crystal; theory; lowest ΔE for place exchange with the second layer [eV]; OH + H reaction barrier [eV]; log10 of the time to clean the surface in seconds
Os3Pd/Os(0001) at 350 °C and 100 Pa; PBE; 1.20; 0.96; 1.74